Simulation summary

formula; symmetry; case; functional; result
Pd5Cu5B2; F-43m; Ga substituting for B, 1 in 4; rMS-RPBEl; density of states within about 0.4 eV of the Fermi level 0.315 states/eV per atom
triclinic Ga7NP2As4; #1; neutral vacancy on the gallium sublattice (VGa) (site 3 of 7), supercell of 28 atoms; GGA-PBEsol; calculated gap between filled and empty levels 0.000 eV
hexagonal ScMnGe; #189; -; HSE06; magnetic moment 1.19 μB per atom
tetragonal Zr5Zn4Ga; #123; (110)-oriented surface, 8.7 Å slab; GGA-PBEsol; work function 3.88 eV
tetragonal Y2Pd5Si2; #123; substitutional germanium impurity at the silicon site (GeSi), 1 of 8 replaced; HSE12s; density of states within about 0.4 eV of the Fermi level 0.263 states/eV per atom
L12 AuCu3; -; substitutional platinum impurity at the copper site (PtCu), 1 of 24 replaced; r²SCAN; substitution energy -0.31 eV
monoclinic ordered Cd0.2Hg0.2Zn0.6Te; #8; (010)-oriented surface, 8.8 Å slab; HSE12s; calculated band gap 2.24 eV
trigonal Pt2NiAgAl6; #156; (11-20)-oriented surface, 6.3 Å slab; HSE06; work function 4.69 eV